Crystal, System, Functional, Remark, ⁷¹Ga quadrupolar coupling constant C_Q [MHz]
a-InGaZnO4 at a low density of 5.53 g/cm³, "Ga atom (bonded to 4 O; 3.92 Å from the defect) at an O vacancy holding one H (charge -1; as H on metal; the missing O was bonded to 1 Ga and 3 Zn; nearest metals Zn at 2.0 Å, Ga at 2.2 Å, Zn at 2.5 Å, Zn at 2.5 Å and Zn at 2.7 Å)", LAK on r2SCAN geometries, "such values missed their lab check; a learned potential made the glass; it may ionize in a larger cell; metals trap two of the electrons, and in HSE06 such forms are almost never as stable as charge +1", -14.3